Computed values

Compound	Symmetry	Case	Method	Remark	Isotropic ²⁷Al HFCC [MHz]	²⁷Al dipolar hyperfine coupling b (A∥ = a_iso + 2b) [MHz]
α-aluminum oxide	R-3c, No. 167	N_O-C_Al complex, charge -1, spin 1/2, about C1 symmetry, nucleus: Al with 5 O at 1.76 to 2.08 Å and 1 N at 1.99 Å, 2.96 Å from the atom with the most spin	HSE06	this charge is never the stable one; the isotropic part lacks core polarization	66.9	3.83
wurtzite aluminum nitride	-	Cl_N defect, charge +1, spin 1/2, about Cs symmetry, nucleus: Al with 4 N at 1.87 to 1.90 Å, 3.32 Å from the atom with the most spin	r2SCAN on HSE06 geometries	the isotropic part lacks core polarization	43.9	1.52